First-principles data

Crystal  System  Theory  Remark  E_B(C 1s) (adsorbate-free surface E_vac = 0, calibrated to one experimental line) [eV]
low-cristobalite SiO2 (101) facet terminated by single silanols at 4.9/nm²  C atom (in C8H12HfNO2; bonded to H, 2 C and Hf; one of 5 alike) of the adsorbed product of the step O-Hf(C5H5)(NMe2)2* + HCOOH → O-Hf(C5H5)(NMe2)(O2CH)* + HNMe2 (earlier: HfCp(NMe2)3 binds at O-H and loses NMe2 as HNMe2), surface coverage 0.61 nm⁻²  HSE06 ΔSCF on r2SCAN+rVV10 geometries  its lab check passed, but had no case like this; the product may have lower forms  290.42